First-principles data

- SbNH3Cl7 (P1, no. 1), species: HCl, start: crystal: r²SCAN+D4 maximum mass loss as HCl 28.3 %